crystal  symmetry  case  measured  method  remark  result
MoPb2  P3112  In dopant on a Pb site (InPb), 1-in-18 replacement  -  PBEsol  -  calculated occupied-unoccupied gap 0.000 eV
NiCuIn(11-20) slab  P3m1  6.5 Å thick  -  PET-OMat-S (machine-learned potential)  -  surface energy per unit area 1.04 J m⁻²
ordered Mg0.5Zn0.5O  Pmc21  -  Mg0.5Zn0.5O (alloy): band gap 4.5 eV (film, metastable solid solution)  HSEsol  -  calculated max. energy gap near EF 3.739 eV; calculated occupied-unoccupied gap 3.739 eV
TaNb2MoAl12  Pmmm  -  -  MACE-MPA-0 (machine-learned potential)  -  Hill-averaged shear modulus GH 110.3 GPa; VRH-averaged elastic modulus E 268.3 GPa; Poisson's ratio (Hill) 0.216
ordered PbMg2I5.5Br0.5  Pm  -  -  PBE+D3(BJ)  -  I–neighbour distance averaged over the 3 closest atoms 3.031 angstrom; Br–neighbour distance averaged over the 3 closest atoms 2.770 angstrom
In2GaP2As  Imm2  (010) surface, 6.1 Å film  -  vdW-DF-C09  -  valence band maximum below the vacuum level 4.82 eV
ordered Sn1.5Ge1.5H  -  sheet  -  PBEsol  -  electron work function 4.32 eV
orthorhombic lanthanum tantalate(0 1 0) slab  -  14.7 Å thick  -  PBEsol  -  valence band maximum below the vacuum level 6.32 eV
4H-gallium selenide  -  sheet, number of layers: 3  GaSe (phase not stated): electron affinity 3.35 eV  PBE+D4  -  electron affinity χ 4.17 eV
GeSi11  Cm  neutral Si vacancy (site 11 of 11), 36-atom cell  -  r2SCAN  -  average outward relaxation of the first-neighbor shell around the defect -0.112 angstrom; greatest distance moved by any host atom 0.144 angstrom
diamond-cubic germanium  Fd-3m  -  shear modulus 54.5 GPa (isotropic aggregate from single-crystal data), Young's modulus 130.3 GPa (cubic, 298 K), C11 124 GPa (diamond, 298 K, ultrasound), C12 48 GPa (cubic, single crystal, 298 K), C44 66.7 GPa (300 K), Poisson's ratio 0.27 (298 K)  r2SCAN  -  Hill-averaged shear modulus GH 54.63 GPa; VRH-averaged elastic modulus E 130.6 GPa; C11 126.4 GPa; C12 44.01 GPa; C44 65.98 GPa; Poisson's ratio (Hill) 0.196
HfZrN2  C2/m  (010) surface, 4.8 Å film  -  PBEsol  -  electron work function 3.47 eV
HfVS4  P2/c  sheet, number of layers: 1  -  PBE+D3(BJ)  -  magnetic moment per atom 0.17 μB per atom
spinel ZnGa2O4  Fd-3m  neutral Zn vacancy, 28-atom cell  -  HSEsol  -  calculated max. energy gap near EF 2.475 eV; calculated occupied-unoccupied gap 1.041 eV; net spin magnetization integrated over the cell 2 μB; maximum site-projected spin moment 0.457 μB
FeCoNi  P3m1  -  -  PBEsol  -  a 2.457 angstrom; c lattice constant 6.097 angstrom; crystal density 9.036 g/cm^3; mean nearest-neighbour distance 2.457 angstrom; smallest interatomic separation 2.457 angstrom
CdGeBr6  R3  sheet, 3 layers  -  r2SCAN+D3(BJ)  doubtful  electron affinity χ 5.44 eV
1T-hafnium disulfide  -  sheet, number of layers: 2  -  optB86b-vdW  -  electron affinity χ 5.32 eV
ordered PtS0.4Se1.6  C2/m  sheet, number of layers: 1  -  PBE+D3(BJ)  -  calculated direct gap Eg,dir 1.331 eV
KO3Br  -  (11-20) film, about 12 Å thick  -  PBEsol+D3  -  electron affinity χ 2.43 eV
YSc5N6  C2/m  -  -  PET-OMAD-S (machine-learned potential)  -  mean atomic volume 11.7 Å³/atom
nickel bromide (NiBr2)  R-3m  sheet, number of layers: 3  -  PBE+D3(BJ)  -  maximum site-projected spin moment 1.369 μB
Na6ZnGe2(0 1 0) slab  C2/m  5.2 Å thick  -  PBEsol+D3(BJ)  doubtful: it includes the strain energy of another functional's geometry  surface energy per unit area 0.52 J m⁻²
VMo3  Cmmm  -  -  PET-OMAD-S (machine-learned potential)  -  min. optical phonon freq. at Γ (imag. as negative) 115.1 cm⁻¹
ordered PtGe0.5Si0.5(1 0 0) slab  Pmma  5.0 Å thick  -  PBE  -  electron work function 4.88 eV